PuRu3C [Pm-3m] / r2SCAN / lightness in the CIE L*a*b* color space 78 / CIE 1976 a* coordinate 0.00 / colour coordinate b* 6 / CIELAB chroma C* 6
Au5Ag [Cmmm, No. 65] / r2SCAN / lightness in the CIE L*a*b* color space 86 / CIE 1976 a* coordinate 15 / colour coordinate b* 27 / CIELAB chroma C* 31
Ga2Ac2S [R-3m, No. 166] / r2SCAN+rVV10 / lightness in the CIE L*a*b* color space 73 / CIE 1976 a* coordinate 0.00 / colour coordinate b* 6 / CIELAB chroma C* 6
NiY2Si3 [Fmmm, No. 69] / r2SCAN / lightness in the CIE L*a*b* color space 73 / CIE 1976 a* coordinate 4 / colour coordinate b* 3 / CIELAB chroma C* 5
PtNiCo2 [I-4m2, No. 119] / r2SCAN / lightness in the CIE L*a*b* color space 84 / CIE 1976 a* coordinate 0.00 / colour coordinate b* -1 / CIELAB chroma C* 1
Ga5InMg7 [Imm2, No. 44] / r2SCAN / lightness in the CIE L*a*b* color space 93 / CIE 1976 a* coordinate 1 / colour coordinate b* 0.00 / CIELAB chroma C* 1
CaScNi2Ge2 [P-3m1] / r2SCAN / lightness in the CIE L*a*b* color space 74 / CIE 1976 a* coordinate 0.00 / colour coordinate b* 12 / CIELAB chroma C* 12
Ni6Ca3Sb4As2 [Immm, No. 71] / r2SCAN / lightness in the CIE L*a*b* color space 75 / CIE 1976 a* coordinate -2 / colour coordinate b* 14 / CIELAB chroma C* 14
AuPdHf [I4mm, No. 107] / r2SCAN / lightness in the CIE L*a*b* color space 70 / CIE 1976 a* coordinate -5 / colour coordinate b* -5 / CIELAB chroma C* 7
La2Rh3AgSn4 [P-4m2] / r2SCAN / lightness in the CIE L*a*b* color space 74 / CIE 1976 a* coordinate -4 / colour coordinate b* 10 / CIELAB chroma C* 11
AlNbTiC [P63mc, No. 186] / r2SCAN / lightness in the CIE L*a*b* color space 72 / CIE 1976 a* coordinate 5 / colour coordinate b* -4 / CIELAB chroma C* 6
ZnCuNi [Imm2, No. 44] / r2SCAN / lightness in the CIE L*a*b* color space 82 / CIE 1976 a* coordinate 1 / colour coordinate b* 6 / CIELAB chroma C* 6
Al2Ir2Y [I4/mmm, No. 139] / r2SCAN / lightness in the CIE L*a*b* color space 80 / CIE 1976 a* coordinate -1 / colour coordinate b* 3 / CIELAB chroma C* 3
IrZr2 [Pnma, No. 62] / r2SCAN / lightness in the CIE L*a*b* color space 75 / CIE 1976 a* coordinate 1 / colour coordinate b* 4 / CIELAB chroma C* 4
Tc2Er [P63/mmc, No. 194] / r2SCAN / lightness in the CIE L*a*b* color space 83 / CIE 1976 a* coordinate 1 / colour coordinate b* 2 / CIELAB chroma C* 2
CuPtNi [P4/nmm, No. 129] / r2SCAN / lightness in the CIE L*a*b* color space 85 / CIE 1976 a* coordinate 0.00 / colour coordinate b* 4 / CIELAB chroma C* 4
PdTi3C2 [P63/mmc, No. 194] / r2SCAN / lightness in the CIE L*a*b* color space 77 / CIE 1976 a* coordinate 2 / colour coordinate b* 7 / CIELAB chroma C* 7
TaFe3B2 [P6/mmm] / r2SCAN / lightness in the CIE L*a*b* color space 77 / CIE 1976 a* coordinate 0.00 / colour coordinate b* -1 / CIELAB chroma C* 1
Tc2As3 [P-1, No. 2] / r2SCAN / lightness in the CIE L*a*b* color space 73 / CIE 1976 a* coordinate 1 / colour coordinate b* -1 / CIELAB chroma C* 1
PdKBrF2 [Cmcm, No. 63] / r2SCAN / lightness in the CIE L*a*b* color space 79 / CIE 1976 a* coordinate -4 / colour coordinate b* 9 / CIELAB chroma C* 10
Y3ZrSb4 [Cmmm] / r2SCAN+rVV10 / lightness in the CIE L*a*b* color space 71 / CIE 1976 a* coordinate -2 / colour coordinate b* 4 / CIELAB chroma C* 5
V4ZrB2 [Cmmm, No. 65] / r2SCAN / lightness in the CIE L*a*b* color space 78 / CIE 1976 a* coordinate -1 / colour coordinate b* -1 / CIELAB chroma C* 1
InMgF6 [Fm-3m, No. 225] / r2SCAN / lightness in the CIE L*a*b* color space 3 / CIE 1976 a* coordinate 0.00 / colour coordinate b* -8 / CIELAB chroma C* 8
Ag3PtLa4 [P4/mmm, No. 123] / r2SCAN / lightness in the CIE L*a*b* color space 76 / CIE 1976 a* coordinate -9 / colour coordinate b* 6 / CIELAB chroma C* 11